Q: What does harmonic transition-state theory on optB88-vdW//rev-vdW-DF2 give for the reaction Ir(C2H4)2(acac)* → Ir(CH3C(O)CC(CH3)O)(C2H4)2* + H* on Ir(211) precovered with 2.2 Si per nm² (1.82 nm² cell, acac: acetylacetonate) (remark: the same calculation in rev-vdW-DF2 missed its lab check on clean surfaces' barriers; may be too fast, as any rise to the separated fragments isn't counted)?
A: The log10 of the reactive uptake coefficient per gas-surface collision at T = 300 °C is 0.0.

Task: estimate the r2SCAN result for a pair made of a gallium-for-aluminum substitution and a silicon-for-aluminum substitution in wurtzite AlN (charge +1) (remark: such values missed their lab check).
Answer: initial-state shift in N 1s core-electron binding energy (ΔCEBE) from its perfect-crystal value, for a single atom 1.1 Å from the defect center 1.38 eV, initial-state N 1s BE shift vs. pristine bulk (one atom at 2.4 Å from the defect center, lower-valued of 2 distinct environments there) 1.21 eV, N 1s BE shift vs. defect-free bulk in the initial-state approximation (single atom 2.4 Å from the defect centre, higher-valued of 2 environments at this distance) 1.27 eV, initial-state N 1s core-level shift (CLS) in binding energy vs. pristine bulk, mean over 2 atoms 2.5 Å from the defect centre 0.65 eV, initial-state shift in N 1s core-electron binding energy (ΔCEBE) from its perfect-crystal value, for a single atom 3.2 Å from the defect center 1.23 eV and initial-state shift in N 1s core-electron binding energy (ΔCEBE) from its perfect-crystal value, for a single atom 3.3 Å from the defect center 0.63 eV

Task: estimate the r2SCAN+rVV10 result for an unsupported 6-cation-layer (100) slab cleaved from ferroelectric o-Hf₀.₅Zr₀.₅O₂ (Pca21) (polar axis c, Hf and Zr in alternate planes, 1×2 cell, bare, doped with 1 Y for Hf and 1 interstitial H per 51 Å² cell, dopants in the middle layers) (remark: not checked against measurements; the doped film is only metastable).
Answer: mean change on doping in the bond vectors of cation layer 1, counted from the face with the higher vacuum level before doping 0.16 Å, mean change on doping in the bond vectors of cation layer 2, counted from the face with the higher vacuum level before doping 0.23 Å, mean change on doping in the bond vectors of cation layer 3, counted from the face with the higher vacuum level before doping 0.16 Å, mean change on doping in the bond vectors of cation layer 4, counted from the face with the higher vacuum level before doping 0.06 Å, mean change on doping in the bond vectors of cation layer 5, counted from the face with the higher vacuum level before doping 0.02 Å and mean change on doping in the bond vectors of cation layer 6, counted from the face with the higher vacuum level before doping 0.01 Å

Q: What does rev-vdW-DF2 give for the band of the scissor of OH2 bonded to Y (one mode per cell) at the reacting site before the step Y-O-H* + HfCl4 → Y-O-HfCl3* + HCl (earlier: YCp3 binds at O-H and loses Cp as CpH, then H2O replaces the grafted group's Cp with OH, releasing CpH (twice)) on α-cristobalite SiO2(101) with 4.9 single silanols per nm² (1.6 nm² cell) (remark: not checked against measurements; one OH had gained or lost an atom beforehand, which the equation doesn't show)?
A: The IR band intensity per simulation cell (electric field along the surface normal) is 22 km/mol.

Task: estimate the transition-state theory with Eckart tunneling on PBE0-D3(BJ)//ωB97X-D3(BJ) result for the gas-phase reaction Hf(MeCp)2(CH3)2 + SiF(OH)(OSiH3)2 → Hf(OSiF(OSiH3)2)(MeCp)(CH3)2 + MeCpH (second reactant: a molecular model of a silanol beside a fluoride; surface modeled: silica; MeCpH: 1-methylcyclopentadiene) (remark: not checked against measurements; part of the path wasn't followed, so the barrier may be higher).
Answer: log10 of the bimolecular rate constant in cm³/(molecule·s) at 100 °C (high-pressure limit) -23.4, log10 of the bimolecular rate constant in cm³/(molecule·s) at 200 °C (high-pressure limit) -22.3, log10 of the bimolecular rate constant in cm³/(molecule·s) at 300 °C (high-pressure limit) -21.5 and log10 of the bimolecular rate constant in cm³/(molecule·s) at 400 °C (high-pressure limit) -20.9

Q: What does r2SCAN+rVV10 give for the etch step (*NH)2(*O)SiF + HF(g) + HF(g) → (*NH)(*O)SiF2 + *NH2 + HF(g) (HF breaking the Si-N back bond, with a second HF as the proton's relay) on amorphous Si₂N₂O with NH₂, OH and NH surface densities of 1.7, 3.4 and 3.4 nm⁻², respectively (at the Si that starts bonded to F at 1.59, O at 1.64, N at 1.69 and N at 1.71 Å, whose 1.71 Å bond breaks, 1.18 nm² cell) (remark: this method missed its lab check on barriers; a higher saddle may lie on the way; a proton is already shared or passed in the adsorbed state; its edge-sharing tetrahedra may be unusually reactive; one patch of a glass that a learned potential made; one site of one small amorphous model; the saddle covers only a later part of the step; the saddle covers only part of the step; the surface is metastable, as it has a lower form)?
A: The activation energy E_a with respect to the adsorbed reactant state is 0.81 eV.

Task: estimate the r2SCAN+rVV10 result for one N2 molecule on free-standing monolayer 1H-MoS2 with a vacancy of one Mo and three of its S neighbours (cut from the upper face) (in its physisorption well on the upper side) (remark: the defect has reconstructed, with an atom moved to another site).
Answer: height of its centre of mass above the sheet's mid-plane 3.72 Å, lateral center-of-mass offset from the defect center 1.51 Å, acute angle between the molecular axis and the sheet normal 24 °, QTAIM charge of the molecule -0.01 e, closest N(molecule)···Mo(sheet) contact 3.91 Å and closest N(molecule)···S(sheet) contact 3.57 Å

Task: estimate the PBEsol result for a lone Ru adatom on two epitaxial Ag monolayers strained to the in-plane lattice of the underlying Pt(111) (remark: the added element's arrangement is assumed).
Answer: d_min(adatom–Ag) at the lowest-energy adsorption site 2.57 Å, adatom z coordinate at its ground-state site, with the clean surface's topmost atom at z = 0 1.94 Å, Bader charge at the preferred adsorption site 0.13 e and abs(μ_spin) on the adatom (Hirshfeld, lowest site) 2.45 Bohr magnetons

Q: What does r2SCAN + Landauer transport give for Mn at a (11-24)[1-100] STGB in hcp Ru (substituting for Ru, 3.1 solute atoms per nm²) (remark: this method missed its lab check on pure metals' clean boundaries; what a magnetic solute adds depends strongly on the functional; may not be converged)?
A: The added area-specific resistance vs. the undoped boundary is -0.055 fΩ m², the specific resistance is 0.687 fΩ m², the average electron reflection coefficient is 54.8 % and the conductance per area from the Landauer formula is 0.7967 ×10¹⁵ S/m².

Task: estimate the r2SCAN-D4/SMD//B3LYP-D4 with no outer waters and a literature proton hydration energy result for the reaction [Mn(C₅H₇O₂)(H₂O)₄]⁺ ⇌ [Mn(C₅H₇O₂)(OH)(H₂O)₂] + H₂O + H⁺ in aqueous solution (ligand, in any protonation state: acetylacetonate) (remark: the same calculation in ωB97M-V/SMD missed its lab check; the method's mean absolute error on like measurements is 4.0 log units).
Answer: pKa value at 25 °C 12.0

Q: What does DD-r2SCAN give for an interstitial tantalum atom in alpha-Al₂O₃ [R-3c] (net spin 0 μB at charge +3 and 1 μB at charge +2, in a metastable form at charge +2) (remark: one charge is never the lowest (negative U); it has rearranged away from the named sites; such barriers missed their lab check, and real ones can be far lower)?
A: The Marcus barrier height for electron trapping at the defect with charge +3 is 1.33 eV.

Task: estimate the HSE06-D3(BJ)//r2SCAN+rVV10 result for the etch step (*Si)2(*SiH)SiH + HCl(g) → (*Si)2SiHCl + *SiH2 (HCl breaking the Si-Si dimer bond; biaxially strained by +2%) on Si(100)-(2×1), with one H on each dimer atom (1.23 nm² cell) (remark: not checked against measurements).
Answer: E_ads of the reactant (negative if bound) -0.24 eV

Q: What does r2SCAN give for Cl on O's site in Cu2O [Pn-3m] (net spin 0 μB at charge +1 and 1 μB at charge 0) (remark: it has rearranged away from the named sites; one charge is never the lowest (negative U); one vibration describes it poorly; one charge would lose its carrier to a band; from an extrapolated curve; such values missed their lab check)?
A: The Huang–Rhys factor in charge state 0, starting from the geometry of charge state +1 is 79.

Q: What does PBEsol on HSE06 geometries give for a pair made of an oxygen-for-nitrogen substitution and an oxygen-for-nitrogen substitution in hexagonal BN (at the measured lattice, charge -1, spin 1/2, about C1 symmetry, nucleus: O with 2 B at 1.37 Å, part of the defect, 2.56 Å from the atom with the most spin) (remark: the sign means little, as η is near 1)?
A: The ¹⁷O quadrupole coupling constant is -5.04 MHz.

Q: What does ωB97M-V/SMD//B3LYP-D4 with 12 explicit outer waters give for the formation of [Zr(C₇H₅O₃)(OH)₃(H₂O)₂] and H₂O from [Zr(OH)₄(H₂O)₂] and C₇H₆O₃ in aqueous solution (ligand, in any protonation state: salicylate) (remark: not checked against measurements, and ωB97M-V/SMD's mean absolute error on binding constants is 2.5 log units)?
A: The base-10 logarithm of the equilibrium constant at 25 °C is 6.9 and the standard-state reaction Gibbs free energy (25 °C) is -39.4 kJ mol⁻¹.

Task: estimate the HSE06 result for La on Hf's site next to a vacancy of O in HfZrO4 [Pc] (polar orthorhombic phase, Hf and Zr in alternate (001) planes, charge 0, spin 1/2, on the O site with 2 Hf and 1 Zr at a mean 2.11 Å, about C1 symmetry, nucleus: Zr with 6 O at 2.04 to 2.23 Å, with the most spin).
Answer: C_Q(⁹¹Zr) -50.9 MHz, EFG asymmetry parameter η 0.18, spin density integrated over the atom's Voronoi cell 0.307 electrons, s-orbital spin population in the atom's PAW sphere 0.029 electrons, N_p↑ − N_p↓ in the atom's PAW sphere 0.007 electrons and d-projected spin magnetization within the atom's PAW sphere 0.126 electrons

Task: estimate the HSE06 on r2SCAN geometries result for a Zn atom (bonded to 4 O; 2.85 Å from the defect) at an O vacancy holding one H (charge +1; as H on metal; the missing O was bonded to 1 Ga and 3 Zn; nearest metals Zn at 1.9 Å, Ga at 2.0 Å, Zn at 2.0 Å, Zn at 2.4 Å and Zn at 3.1 Å) in amorphous Ga-Zn-O with Ga:Zn = 1:5 (remark: such values missed their lab check; a learned potential made the glass).
Answer: electric quadrupole interaction constant C_Q(⁶⁷Zn) -29.1 MHz

Q: What does PBEsol ΔSCF on r2SCAN+rVV10 geometries give for a surface Hf atom (bonded to 3 O, 4 F and H; 2.7 Å below the adsorbate-free surface's top heavy atom) beside intact adsorbed Si2H6 on amorphous HfO₂ surface with F at an areal density of 6.7 atoms/nm² (coverage 0.84 per nm²) (remark: its lab check passed, but had no case like this; one small patch, and a learned potential made the glass; the surface is metastable, as it has a lower form; its calibration, in a metal, may not carry over; less sure for a transition metal in a compound)?
A: The BE(Hf 4f7/2) relative to E_vac of the surface prior to adsorption (single-line experimental calibration) is 22.34 eV.

Q: What does r2SCAN give for an In atom (bonded to 5 O and 1 H; to 6 O without the defect; 2.02 Å from the defect) at an O vacancy with one H 3.2 Å away (charge -1; as H on metal; the missing O was bonded to 3 In and 1 Ga; the metals nearest to the vacant site are Ga at 1.7 Å, In at 1.8 Å, In at 2.5 Å, Ga at 3.6 Å and Ga at 3.7 Å) in amorphous In-Ga-O with In:Ga = 1:1 (remark: not checked against measurements; a learned potential made the glass; metals trap two of the electrons, and in HSE06 such forms are almost never as stable as charge +1; without the cell's charged background, about 0.2 eV higher per unit of positive charge; with the core hole its sign may differ)?
A: The initial-state chemical shift of the In 1s binding energy from its mean in the defect-free film is -0.19 eV and the initial-state In 1s core-level binding energy shift relative to the same atom in the defect-free structure is 0.24 eV.

Task: estimate the LDA result for tetragonal (P42/nmc) Hf0.5Zr0.5O2 with La on 12.5% of the cation sites and F on 6.25% of the anion sites (stress-free, one quasi-random Hf14Zr14La4O60F4 cell) (remark: the same calculation in r2SCAN+rVV10 missed its lab check; the tetragonal cell is distorted, and is tetragonal only on average).
Answer: ⟨ε^S⟩, static relative permittivity 30.6, ε_min^S (static, smallest principal value) 25.2, intermediate principal static dielectric constant at constant strain 30.0 and largest principal static ε_r at constant strain 36.8

Q: What does binary-encounter-Bethe (BEB) theory on Hartree-Fock orbitals with an ωB97M-V threshold give for gaseous SnCl4(PMe3) (name: tetrachloro(trimethylphosphine)tin) (remark: this method missed its lab check)?
A: The maximum total electron-impact ionization cross section is 26.8 Å².

Q: What does PBEsol give for the band of the bend of OH bonded to Hf and two Zr (the higher in wavenumber of 2 such; one mode per cell) at the reacting site after the step O-H* + O-HfCl3* → (O)2HfCl2* + HCl (earlier: HfCl4 binds at O-H and loses Cl as HCl) on hydroxylated m-ZrO₂(-111) (4.5 μ-OH per nm²) (1.3 nm² cell) (remark: such values missed their lab check in r2SCAN+rVV10; the product may have lower forms)?
A: The harmonic frequency ω is 837 1/cm.

Q: What does r2SCAN+rVV10 give for a shorted capacitor of polar (Pca21) Hf0.5Zr0.5O2 (111) between Ir(111) electrodes (6 cation planes thick, ordered alloy, fcc Ir strained to fit the film, abrupt single-domain model, polarization counted from cubic fluorite, with 1 O removed for each outermost cation at its top interface, polarized away from the top interface) (remark: the same calculation in HSE06 missed its lab check)?
A: The φ_Bn at the interface where P points from the electrode into the film is 1.62 eV, the n-type Schottky barrier with polarisation pointing towards the interface is 2.19 eV, the E_F − E_V at the interface that the polarisation points away from is 2.96 eV and the hole SBH at the interface on the head side of the polarization vector is 2.39 eV.

Q: What does rev-vdW-DF2 give for the splitting of surface-bound CH₃C(O)₂CHC(CH₃)O into surface-bound acac and one O adatom on the (100) face of rhodium (acac: acetylacetonate) (remark: this method missed its lab check)?
A: The E_a from the adsorbed reactant is 0.23 eV.

Q: What does ωB97X-D3(BJ) give for the transition state of the gas-phase oxidative addition Ir(EtCp)(CO) + CH3CH2I → Ir(C2H5)(EtCp)I(CO) (singlet path)?
A: The modulus of the imaginary frequency ω‡ is 471 1/cm and the sum of Hirshfeld atomic charges Σq over the fragment from reactant 1 is -0.11 e.

Task: estimate the HSE06 on r2SCAN geometries result for a Zn atom (bonded to 4 O; 3.68 Å from the defect) at interstitial H (charge +1; as a hydroxyl; nearest metals Ga at 2.5 Å, In at 2.6 Å, In at 2.7 Å, Ga at 2.9 Å and Zn at 3.0 Å) in non-crystalline In–Ga–Zn oxide with [In]:[Ga]:[Zn] = 1:1:2 (remark: such values missed their lab check; a learned potential made the glass).
Answer: electric quadrupole interaction constant C_Q(⁶⁷Zn) -29.4 MHz

Task: estimate the rev-vdW-DF2 result for the transition state for diffusion of N into the Si-terminated hexagonal MoSi2(10-11) surface (the most weakly bound atom of an adsorbed layer of 5.6 N atoms/nm² (4 per cell), with the others left on the surface, between its most stable site on the surface and that up to 2.15 Å deep) (remark: the layer reconstructs the surface, and other reconstructions may be lower; a whole plane shifted sideways, so it may depend on the slab's size; the saddle leads to a state with another adatom moved).
Answer: h_N above the clean-surface top atomic plane 0.03 Å, nearest N–Si separation 1.70 Å, nearest N–Mo separation 2.20 Å, minimum separation between this N and the remaining N adatoms 2.80 Å and q_Bader(N) -1.95 e

Q: What does LAK on r2SCAN geometries give for an O atom (bonded to 2 Ga and 1 Zn; 3.43 Å from the defect) at interstitial H (charge +1; as a hydroxyl; nearest metals Ga at 2.5 Å, In at 2.5 Å, Ga at 2.8 Å, Zn at 2.9 Å and In at 2.9 Å) in amorphous In-Ga-Zn oxide (In:Ga:Zn = 2:1:3) (remark: such values missed their lab check; a learned potential made the glass; the sign means little, as η is near 1)?
A: The ¹⁷O QCC (C_Q) is -3.81 MHz.

Q: What does RPBE//r2SCAN+rVV10 give for the removal of one surface atom as Mo(g) on S-covered Mo(211) at a coverage of 16.5 S atoms/nm², starting from the clean surface (0.97 nm² cell) (remark: not checked against measurements; a rebuilt layer, which a real surface needn't reach; an upper bound; r2SCAN+rVV10's magnetism here may be an artefact)?
A: The removal energy of the most easily removed site found, with surface species providing any ligands is 5.31 eV.

Q: What does HSE06 (partly with r2SCAN force constants) + T-matrix give for an interstitial boron atom in diamond (C) (charge -1) (remark: not checked against measurements; from a small supercell, whose images affect the defect strongly)?
A: The lowest resonance frequency of phonon scattering from scattering phase shifts, sharp and broad resonances alike is 13 THz.

Q: What does HSE06 give for a carbon-for-lanthanum substitution in hexagonal La₂O₃ (net spin 3 μB at charge +4 and 2 μB at charge +3, in a metastable form at charge +3) (remark: it has rearranged away from the named sites; the same atoms are lower as another defect; the spin is unsure; from an extrapolated curve; such values missed their lab check)?
A: The reorganization energy in charge state +4, from the optimized geometry of charge state +3 is 0.97 eV and the Huang–Rhys factor in charge state +4, starting from the geometry of charge state +3 is 37.

Task: estimate the binary-encounter-Bethe (BEB) theory on G0W0 levels//ωB97X-D3(BJ) result for gaseous SiF3(NEt2) (name: (diethylamino)trifluorosilane) (remark: not checked against measurements).
Answer: electron energy at the peak of the ionisation cross section 88 eV